Calculated properties

| formula | space group | system | method | result |
|---|---|---|---|---|
| BaSrPdAg3Ga4 | I212121 | +3% uniaxial strain along [001] | HSE06 | density of electronic states g(E) within roughly 0.4 eV on either side of the Fermi level 0.453 states/eV per atom; energy relative to the unstrained structure 1.344 meV per atom; σ_uniaxial (tensile > 0) 0.443 GPa |
| YCo2B2 | Fddd | - | PBEsol | density of electronic states g(E) within roughly 0.2 eV on either side of the Fermi level 0.461 states/eV per atom; G_Hill 59.50 GPa; polycrystalline Young's modulus (Hill) 161.5 GPa; Poisson's ratio (Voigt–Reuss–Hill average) 0.357; polycrystalline longitudinal sound velocity 6.422 km/s; polycrystalline shear wave velocity 3.029 km/s |